| Formula | Space group | Case | Method | Remark | Result | measured |
|---|---|---|---|---|---|---|
| Pd2CoNiSn2Si2 | Pm | - | GGA-PBEsol | - | mass density 8.287 g/cm^3; mean nearest-neighbour (NN) spacing 2.384 Å; lattice constant a 5.619 Å; b-axis length 3.522 Å; unit-cell edge length c 6.319 Å; angle between the a and c axes of the conventional cell 91.27 deg | - |
| Al4P3As | Amm2 | - | LDA | - | ΔEf -0.6 eV per atom | - |
| h-boron nitride | - | - | LDA | - | effective mass of electrons 0.51 mₑ | - |
| scandium bismuth iron oxide (ScBi2FeO6) | R3 | +1% biaxial strain in the (0001) plane | GGA-PBEsol | - | ε⊥ (normal to the (0001) plane) -0.847 % | - |
| CsCl-type nickel monosilicide | - | - | GGA-PBE | - | mass density 6.303 g/cm^3; mean nearest-neighbour (NN) spacing 2.458 Å; lattice constant a 2.838 Å; mean distance d_avg of the 8 nearest atoms from the Ni site 2.458 Å | NiSi (Pnma): density 5.99 g/cm³ |
| TiMoS2Se2 | P3m1 | +1.5% biaxial strain in the (0001) plane | rVV10 | - | lattice constant a 3.413 Å; unit-cell edge length c 12.48 Å; mass density 4.826 g/cm^3; mean nearest-neighbour (NN) spacing 2.503 Å; shortest S–X distance (X in the first shell) 2.432 Å; longest S bond length in the first coordination shell 2.472 Å | - |
| ScGe2SbTe5 | P3m1 | - | PBE0 | - | computed bandgap energy 1.3 eV | - |
| Pb2GeGa5 | P3m1 | - | PET-MAD-S 1.6 (machine-learned potential) | - | bulk modulus 49 GPa | - |
| tantalum metal | Fm-3m | - | WC | doubtful: it includes the strain energy of another functional's geometry | energy relative to bcc 263.9 meV atom⁻¹ | - |
| zirconium niobium nitride (Zr2NbN3) | Immm | - | optB88-vdW | - | mean density of states in a window of roughly ±0.2 eV centred on EF 0.359 states/eV per atom | - |
| tantalum niobium carbide (Ta5NbC3) | Cm | -2% biaxial strain in the (100) plane | r²SCAN | - | longest C bond length in the first coordination shell 2.211 Å; ε⊥ (normal to the (100) plane) 1.439 % | - |
| HfPtS4 | - | sheet | WC | - | valence band maximum below the vacuum level 6.0 eV | - |
| CoNi3GeSi3 | Pm | - | GFN1-xTB (tight binding) | doubtful: it relaxed to a cell whose proportions differ from the given one's by over 8% | bulk modulus 107 GPa | - |
| AuAgIn6 | R-3m | - | LAK | - | mean density of states in a window of roughly ±0.2 eV centred on EF 0.406 states/eV per atom | - |
| cesium silver yttrium fluoride (Cs2AgYF6) | Fm-3m | - | GW (G0W0@PBE) | - | computed bandgap energy 6.3 eV | - |
| ReMoO6 | P4/mmm | +2% uniaxial strain along [100] | MACE-MPA-0 (machine-learned potential) | - | cell volume per atom 14 Å3/atom | - |
| magnesium cadmium zinc telluride (Mg2Cd2Zn3Te7) | R3m | - | SevenNet-0+D3(BJ) (machine-learned potential) | - | elastic modulus C44 9.82 GPa; Poisson's ratio (Voigt–Reuss–Hill average) 0.376; isotropic aggregate VP 3.379 km s⁻¹; vt (polycrystal) 1.509 km s⁻¹; ΘD (elastic) 160.8 K | - |
| YAlPAs | R3m | - | r²SCAN | doubtful: it includes the strain energy of another functional's geometry | ΔEf -0.8 eV per atom | - |
| yttrium gallium nitride (YGaN2) | P-4m2 | -0.75% uniaxial strain along [001] | GGA-PBE | - | strain averaged over the two transverse directions 0.300 % | - |
| Ca2SnGeF8 | P4mm | - | PBE0@PBE | - | computed min. direct gap 5.564 eV | - |
| Li16Ta2N8O | R-3 | -1.5% biaxial strain in the (0001) plane | GGA-PBE | - | lattice constant a 5.890 Å; unit-cell edge length c 25.83 Å; mass density 3.857 g/cm^3; mean nearest-neighbour (NN) spacing 2.000 Å; shortest O–X distance (X in the first shell) 2.010 Å; longest O bond length in the first coordination shell 2.015 Å | - |
| indium aluminum phosphide (InAl2P3) | P3m1 | at 8 GPa | GW (G0W0@LDA) | - | computed min. direct gap 2.796 eV | - |
| InAlPSb | P3m1 | - | r²SCAN | - | ΔEf -0.3 eV per atom | - |
| 3C-silicon carbide | F-43m | -3% biaxial strain in the (001) plane, other dimensions held | PBE0@PBE | - | computed min. direct gap 6.437 eV | unstrained SiC (3C, F-43m): smallest direct gap 6.0 eV (298 K) |